Calculated properties

zb-AlN:Li,Ta with Li on 8.33% and Ta on 8.33% of cation sites, zero stress, one Al40Li4Ta4N48 special quasirandom structure (SQS) by DFT (PBEsol) (remark: not checked against measurements) → a lattice parameter 4.427 Å
zincblende BN, Co_B, total spin moment of 2 μB in the 0 charge state and 3 μB in the -1 charge state by HISS (remark: such values missed their lab check) → free-to-bound emission linewidth at 0 K (electron capture in charge state 0) 0.61 eV, full width at half maximum of the emission band at 0 K for hole capture at charge -1 0.56 eV
B1-phase ZnO with Sn occupying 2.08% of the cation sites and 2.08% of the cation sites vacant for charge compensation, zero stress, one Zn46SnO48 special quasirandom structure (SQS) by HSE06 on r2SCAN+rVV10 geometries (remark: the same calculation in r2SCAN+rVV10 missed its lab check) → energy referenced to the wurtzite polymorph 217.6 meV per formula unit
polar orthorhombic (Pca21) Hf0.5Zr0.5O2 with Ce on 12.5% of the cation sites, (111) film at 0% biaxial strain, one quasi-random Hf14Zr14Ce4O64 cell, uniform polarization reversal with the polar and spacer layers swapping roles by r2SCAN+rVV10 (remark: this method missed its lab check; real films switch at far lower fields) → Ec,int from the path's maximum slope, forward direction 10.3 MV/cm, intrinsic coercive field for backward switching, from the steepest slope of the energy path 9.1 MV/cm
gaseous MgCl(NEtMe), name: chloro(ethylmethylamido)magnesium by r2SCAN-D4//ωB97X-D3(BJ) (remark: not checked against measurements) → VIE 7.52 eV, adiabatic ionisation potential (AIP) 7.26 eV, EA_ad 0.78 eV, vertical detachment energy of the anion 1.61 eV
fragmentation of adsorbed MoOCl4 into adsorbed MoCl4 and one oxygen adatom on the Si-terminated (112) face of tetragonal MoSi2 with silicon predeposited at an areal density of 16.9 atoms/nm², 1.24 nm² surface supercell by optB88-vdW//rev-vdW-DF2 (remark: the same calculation in rev-vdW-DF2 missed its lab check on clean surfaces' barriers; the layer has a lower arrangement that the search missed; the surface itself rearranges; counts from the reactant's rearranged layer; only an estimate, as no saddle converged) → transition-state energy referenced to the vapor-phase reactant -2.74 eV
the reaction SiH3CH3* → CH3* + SiH3* on Si-terminated TaSi2(10-12) precovered with 7.9 CH3O per nm², 1.53 nm² cell by harmonic transition-state theory on RPBE//rev-vdW-DF2 (remark: the layer has a lower arrangement that the search missed; the barrier may be too high, as the path starts above the reactants' lowest state; the surface itself rearranges; counts from the reactant's rearranged layer; the top may be too high, as its layer is in a higher form than the reactant's; the search may have missed a lower arrangement of the layer; may include a further rebuilding of the surface) → decadic logarithm of the reactive sticking coefficient at 300 °C in the absence of blocking by the layer -50.4
α-quartz SiO2 (P3221, trigonal), S_O-Sn_Si pair, charge +3, spin 1/2, about C1 symmetry, nucleus: O with 2 Si at 1.62 Å, 2.86 Å from the atom with the most spin by DD-PBE0 on HSE06 geometries → isotropic part of the ¹⁷O hyperfine tensor -14.4 MHz, anisotropic ¹⁷O hyperfine coupling constant b (A∥ = a + 2b) -2.86 MHz, ¹⁷O quadrupole coupling constant -5.44 MHz, N↑ − N↓ in the atom's Voronoi cell 0.020 electrons
amorphous In-Ga-Zn oxide (In:Ga:Zn = 1:1:4), O atom (bonded to 4 Zn; 3.81 Å from the defect) at interstitial H (charge -1; as H on metal; nearest metals Zn at 1.6 Å, Zn at 1.8 Å, Zn at 2.7 Å, Zn at 3.0 Å and Ga at 3.1 Å) by HSE06 on r2SCAN geometries (remark: such values missed their lab check; a learned potential made the glass; usually not the lowest form at this charge) → ¹⁷O QCC (C_Q) 1.92 MHz
Ge(111):H (1 H per top Ge), etch step (*Ge)SiH2F + HF(g) → *GeH + SiH2F2(g) (HF breaking the last Si-Ge back bond), 1.25 nm² supercell by HSE06-D3(BJ)//r2SCAN+rVV10 (remark: r2SCAN+rVV10 missed its lab check on barriers) → activation barrier relative to the adsorbed reactants 1.51 eV, ΔETS vs. isolated reactants 1.23 eV, backward activation energy Ea,b (adsorbed products as reference) 2.31 eV
aqueous [Bi(C2HO4)(H2O)6]²⁺ ion, dodecahedral, singlet, ligand bound by 2 carboxyl O, protonated at carboxyl O; ligand, in any protonation state: oxalate by B3LYP-D4/C-PCM with no outer waters → shortest distance from Bi to a coordinated carboxyl O atom 2.382 Å, maximum bond length d(Bi–O) to the ligand's carboxyl oxygen 2.570 Å, r_min(Bi–O_water) 2.494 Å, length of the longest bismuth–water bond 2.568 Å
Pca2₁ Hf0.25Zr0.75O2 with an uncompensated oxygen-vacancy concentration of 3.12% of the O sublattice, zero stress, single Zr24Hf8O62 SQS, homogeneous polarization switching via Pbcm, O ions crossing the cation planes by DFT-LDA (remark: not checked against measurements; a harder search found a lower structure) → transition-state energy for polarization switching, relative to the initial polar state 112.8 meV per formula unit, ΔE between final and initial polarization states, E_final − E_initial, with dopants kept on their original sites 3.4 meV per formula unit
amorphous In-Zn oxide (In:Zn = 5:1), O atom (bonded to 3 In and 1 Zn; 3.93 Å from the defect) at interstitial H (charge -1; as a hydroxyl; nearest metals Zn at 2.5 Å, In at 2.6 Å, In at 2.9 Å, In at 2.9 Å and In at 3.0 Å) by DFT (r2SCAN) (remark: not checked against measurements; a learned potential made the glass; it may ionize in a larger cell; metals trap two of the electrons, and in HSE06 such forms are almost never as stable as charge +1; without the cell's charged background, about 0.2 eV higher per unit of positive charge; with the core hole its sign may differ) → O 1s binding energy shift in the initial-state approximation, relative to the O mean in the pristine film 0.62 eV, initial-state O 1s core-level binding energy shift relative to the same atom in the defect-free structure 0.03 eV
fluorinated alpha-Al2O3(0001), 10.2 F/nm², ligand transfer F* + SiCl4 → Cl* + SiFCl3, which hands Cl to a top Al atom (originally bonded to 2 O and 2 F; already with 1 Cl in place of as many F), surface unit cell of 1.37 nm² by r2SCAN+rVV10 (remark: this method missed its lab check on barriers; a lower path may exist; the starting surface has a lower form) → activation barrier relative to the adsorbed state 1.73 eV, ΔETS (relative to the separated reactants) 1.34 eV, transition-state energy relative to the adsorbed products 0.98 eV
TaC (Fm-3m, cubic), osmium diffusing by the vacancy mechanism, substituting for C, as a complex with a vacant C site by DFT (r2SCAN) (remark: not checked against measurements) → solute–vacancy binding energy (positive = attractive) 0.10 eV
short-circuited TaN(111)/Hf0.5Zr0.5O2(001)/TaN(111) capacitor with a polar Pca2_1 film and Ta-terminated electrodes, 8 cation planes thick, ordered alloy, rock-salt TaN strained to fit the film, abrupt single-domain model, polarization counted from cubic fluorite, with 1/2 O removed and 1/2 F added for each outermost cation at its top interface, polarized toward the top interface, at the interface that the polarization points away from by r2SCAN+rVV10 (remark: not checked against measurements; an electrode reconstructed) → distance between the film's outermost cation plane and the first electrode plane 2.84 Å, Δz_buckling (first electrode layer) 0.15 Å, net charge of the nearer electrode half by Bader partitioning, normalised to interface area 5.01 e/nm², Bader atomic charge averaged over the film's outermost O atoms -1.36 e, maximum vertical offset Δz of the film's O from its outermost cations (positive toward the electrode) 1.66 Å